Calculated properties

Gd2Co3Si5 (#72)
functional: r²SCAN
density of states at the Fermi energy: 0.49 per eV per atom

CuAgIn2 (#44)
functional: r²SCAN
density of states at the Fermi energy: 0.29 per eV per atom

MnPt15Zn4 (#123)
functional: r²SCAN
density of states at the Fermi energy: 0.80 per eV per atom

PrMgGa (#189)
functional: r²SCAN
density of states at the Fermi energy: 0.12 per eV per atom

Pd5AlSe (#123)
functional: r²SCAN
density of states at the Fermi energy: 0.52 per eV per atom

ZrNiAuIn (F-43m)
functional: r²SCAN
density of states at the Fermi energy: 0.48 per eV per atom

Ba4TeSeI2 (#10)
functional: r²SCAN+rVV10
density of states at the Fermi energy: 0.46 per eV per atom

Nd5Cu5O13 (#10)
functional: r²SCAN
density of states at the Fermi energy: 0.12 per eV per atom